Simulation summary

* CaIrO3-type Al2O3 (Cmcm, orthorhombic): GW (G0W0@r2SCAN) theoretical lowest direct band-gap energy E_dir 7.467 eV; vs measured: Al2O3 (hR10, R-3c): band gap = 8.7 eV (ceramic, >99% purity)